Computed values

* eulytine-type bismuth germanate, Si on the Bi site (SiBi), substituted fraction x = 1/8: HSE06 substitution energy -0.95 eV
* BiNbO4 in P-1, Pt substituting for Nb (site 1 of 2), 1 in 4: r2SCAN substitution energy 9.23 eV